According to r2SCAN+rVV10, monoclinic AuInCl6 in No. 5 (no spin) has a formation energy per atom of -0.92 eV atom⁻¹.
At the DFT-r2SCAN level, PdPt in R-3m (no spin) shows a formation energy per atom of 0.01 eV atom⁻¹.
According to DFT-r2SCAN, tetragonal CeAl4C4 in No. 87 has a formation energy per atom of -0.30 eV atom⁻¹.
According to vdW-DF3-opt2, CsAs4O6Cl in P6/mmm has a formation energy per atom of -1.47 eV atom⁻¹.